According to RPBE, the fcc Cu(111) / 1 atomic plane of hcp Ti(0001) / fcc Cu(111) junction (layers named in order from the bottom, domain matching 4:3:4 in surface cells, strain within 0.4%, close-packed rows offset in azimuth by 30° then 30° relative to the preceding layer, one lead twinned relative to the other) (remark: the same calculation in r2SCAN missed its lab check; an idealized interface; a layer is distorted or partly rebuilt) has a work of adhesion (between the lower Cu and the Ti) of 2.77 J/m² and a work of adhesion between the titanium and the upper copper of 2.91 J m-2.

At the PBEsol level, the fcc Cu(111) / 1 atomic plane of bcc Mo(110) / fcc Cu(111) junction (bottom layer first, near-coincidence cell with 10, 8 and 10 surface unit cells, strain no more than 1.1%, twist angles between neighbouring crystals' close-packed directions θ$_{1}$ = 6°, θ$_{2}$ = 6°, parallel lead orientations (no twin)) (remark: the same calculation in r2SCAN missed its lab check; an idealized interface) shows a work of adhesion between the molybdenum and the upper copper of 4.08 J m-2.

According to PBEsol, the fcc Ir(111) / C54 TiSi2(001) junction (listed from the bottom up, matched at 3:1 surface cells, strained by up to 0.7%, close-packed rows parallel, with a the shortest axis and c the longest) (remark: the same calculation in r2SCAN missed its lab check; an idealized interface) has a work of adhesion between the lower Ir and the upper TiSi$_{2}$ of 5.32 J m-2.

According to PBEsol, the Mo(110)/TaC(001)/Mo(110) stack (bcc Mo, 4 atomic planes of rocksalt TaC) (layers given from bottom to top, coincidence supercell of 7:5:7 surface cells, strain ≤ 0.8%, close-packed directions rotated by 9° then 9° from one crystal to the next) (remark: the same calculation in r2SCAN missed its lab check; an idealized interface) has an adhesion energy between the TaC and the upper Mo of 3.62 J m-2.

At the PBEsol level, the TaN(111) (B1, N-terminated)/Ir(111) (A1) heterojunction (from bottom to top, interface supercell of 3:4 surface cells, strain no more than 0.5%, close-packed rows 30° off those of the crystal before) (remark: the same calculation in r2SCAN missed its lab check; an idealized interface) shows a W$_{ad}$ (Ir on TaN) of 1.32 J m-2.

At the PBEsol level, the rock-salt TiC(001) / hcp Ru(0001) junction (from bottom to top, interface supercell of 10:15 surface cells, strain no more than 1.3%, close-packed rows 4° off those of the crystal before) (remark: the same calculation in r2SCAN missed its lab check; an idealized interface) shows a W$_{ad}$ (Ru on TiC) of 3.56 J m-2.

According to PBEsol, the bcc W(110) / 3 atomic planes of N-terminated rock-salt TiN(111) / fcc Cu(111) junction (listed from the bottom up, matched at 10:9:12 surface cells, strained by up to 2.2%, each crystal's close-packed rows turned from the last one's by 0° then 29°) (remark: the same calculation in r2SCAN missed its lab check; an idealized interface) has a W$_{ad}$ of the W(bottom)/TiN interface of 8.46 J m-2 and an adhesion energy between the TiN and the upper Cu of 2.14 J m-2.

According to r2SCAN, the C11b MoSi2(110) / 7 atomic planes of Ti-terminated rock-salt TiN(111) / C11b MoSi2(110) junction (listed from the bottom up, matched at 3:7:3 surface cells, strained by up to 0.8%, each crystal's close-packed rows turned from the last one's by 19° then 19°) (remark: this method missed its lab check; an idealized interface) has an interfacial work of adhesion, TiN to upper MoSi$_{2}$ of 4.37 J m-2.

At the RPBE level, the fcc Cu/CsCl-type IrAl interface with (111)/(110) orientation (from bottom to top, interface supercell of 12:5 surface cells, strain no more than 1.7%, close-packed rows 5° off those of the crystal before) (remark: the same calculation in r2SCAN missed its lab check; an idealized interface) shows a work of adhesion between the lower Cu and the upper IrAl of 2.43 J m-2.

At the r²SCAN+rVV10 level, the coincidence interface of B20 CoSi(001) with TiN(001) (4:9 coincidence cell, rotation angle 0°, TiN strained by -2.4% and -2.4%) (remark: the same calculation in r2SCAN missed its lab check; an idealized interface; the interface was relaxed in a higher electronic state) shows a work of adhesion per unit area of 1.75 J m-2.

At the PBEsol level, the hcp Ru(0001) / 4 atomic planes of hcp Ti(0001) / hcp Ru(0001) junction (layers given from bottom to top, coincidence supercell of 16:13:16 surface cells, strain ≤ 1.5%, close-packed directions rotated by 14° then 14° from one crystal to the next) (remark: the same calculation in r2SCAN missed its lab check; an idealized interface) shows a work of adhesion between the titanium and the upper ruthenium of 5.30 J m-2.

At the PBEsol level, the hcp Ru(0001) / 7 atomic planes of N-terminated rock-salt TiN(111) / CsCl-type RuAl(110) junction (layers given from bottom to top, coincidence supercell of 12:10:6 surface cells, strain ≤ 3.8%, close-packed directions rotated by 27° then 21° from one crystal to the next) (remark: the same calculation in r2SCAN missed its lab check; an idealized interface) shows a W$_{ad}$ of the Ru(bottom)/TiN interface of 3.37 J m-2 and an interfacial work of adhesion, TiN to upper RuAl of 3.33 J m-2.

At the r²SCAN+rVV10 level, the L12 Al3Sc(111) / one sheet of graphene / L12 Al3Sc(111) junction (listed from the bottom up, matched at 3:16:3 surface cells, strained by up to 0.9%, each crystal's close-packed rows turned from the last one's by 30° then 30°, the two leads aligned, taking the sheet's zigzag rows) (remark: the same calculation in r2SCAN missed its lab check; an idealized interface) shows a work of adhesion (between the graphene and the upper Al3Sc) of 0.34 J/m².

According to RPBE, the fcc Cu(111) / Al3-terminated C15 Al2La(111) junction (listed from the bottom up, matched at 16:3 surface cells, strained by up to 0.8%, each crystal's close-packed rows turned from the last one's by 30°) (remark: the same calculation in r2SCAN missed its lab check; an idealized interface; a lower structure may exist) has a work of adhesion between the lower Cu and the upper Al$_{2}$La of 1.97 J m-2.

According to RPBE, the bcc Mo(110) / AlAu2-terminated P21/m AuAl(101) junction (from bottom to top, interface supercell of 13:3 surface cells, strain no more than 1.7%, close-packed rows 6° off those of the crystal before) (remark: the same calculation in r2SCAN missed its lab check; an idealized interface; a lower structure may exist) has a work of adhesion between the lower Mo and the upper AuAl of 2.38 J m-2.

According to PBEsol, the fcc Ir(111) / δ-Ni2Si(010) junction (from bottom to top, interface supercell of 11:2 surface cells, strain no more than 2%, close-packed rows 1° off those of the crystal before) (remark: the same calculation in r2SCAN missed its lab check; an idealized interface) has a work of adhesion between the lower Ir and the upper Ni$_{2}$Si of 4.49 J m-2.

According to PBEsol, the fcc Al(111) / C54 TiSi2(001) junction (listed from the bottom up, matched at 3:1 surface cells, strained by up to 1.5%, close-packed rows parallel, with a the shortest axis and c the longest) (remark: the same calculation in r2SCAN missed its lab check; an idealized interface) has a work of adhesion between the lower Al and the upper TiSi$_{2}$ of 2.59 J m-2.

At the r²SCAN+rVV10 level, the coincidence interface of Ir(111) with β-Si3N4(0001) (matched at 25:3 surface cells, rotated by 30°, Si3N4 strained by 3.2% and 3.2%) (remark: the same calculation in r2SCAN missed its lab check; an idealized interface) shows a work of adhesion per unit area of 2.90 J m-2.

At the PBEsol level, the Si-terminated fluorite CoSi2(111) / CsCl-type IrAl(110) junction (listed from the bottom up, strained by up to 2.3%, each crystal's close-packed rows turned from the last one's by 9°) (remark: the same calculation in r2SCAN missed its lab check; an idealized interface) shows a W$_{adh}$ for CoSi$_{2}$ (bottom)/IrAl (top) of 2.82 J m-2.

At the r2SCAN level, the Mo(110)/TiN(001)/Mo(110) stack (bcc Mo, 2 atomic planes of rocksalt TiN) (layers given from bottom to top, coincidence supercell of 7:5:7 surface cells, strain ≤ 2.6%, close-packed directions rotated by 9° then 9° from one crystal to the next) (remark: this method missed its lab check; an idealized interface) shows an adhesion energy between the TiN and the upper Mo of 2.69 J m-2.

At the RPBE level, the Si-terminated fluorite CoSi2(111) / 4 atomic planes of bcc W(110) / Si-terminated fluorite CoSi2(111) junction (bottom layer first, near-coincidence cell with 8, 15 and 8 surface unit cells, strain no more than 3.4%, twist angles between neighbouring crystals' close-packed directions θ$_{1}$ = 5°, θ$_{2}$ = 5°, parallel lead orientations (no twin)) (remark: the same calculation in r2SCAN missed its lab check; an idealized interface) shows an adhesion energy W$_{ad}$ between the W film and the top CoSi$_{2}$ of 3.09 J m-2.

According to RPBE, the L12 Al3Sc(111) / 4 atomic planes of rock-salt TiN(001) / L12 Al3Sc(111) junction (in bottom-up order, commensurate supercell of 3:10:3 surface cells, at most 2.3% strain, no twist between close-packed rows, electrodes mutually aligned) (remark: the same calculation in r2SCAN missed its lab check; an idealized interface) has an interfacial work of adhesion, TiN to upper Al$_{3}$Sc of 0.90 J m-2.

According to r2SCAN, the hcp Ru(0001) / 4 atomic planes of W2N (fcc metal with ordered N in half of its octahedral holes)(001) / hcp Ru(0001) junction (layers given from bottom to top, coincidence supercell of 15:5:15 surface cells, strain ≤ 2.4%, close-packed directions rotated by 4° then 4° from one crystal to the next) (remark: this method missed its lab check; an idealized interface; a layer is distorted or partly rebuilt; a lower structure may exist) has an adhesion energy between the W$_{2}$N and the upper Ru of 4.34 J m-2.

At the r2SCAN level, the C40 NbSi2(0001) / 7 atomic planes of N-terminated rock-salt TiN(111) / C40 NbSi2(0001) junction (layers given from bottom to top, coincidence supercell of 3:7:3 surface cells, strain ≤ 3.3%, close-packed directions rotated by 17° then 17° from one crystal to the next) (remark: this method missed its lab check; an idealized interface) shows an interfacial work of adhesion, TiN to upper NbSi$_{2}$ of 2.65 J m-2.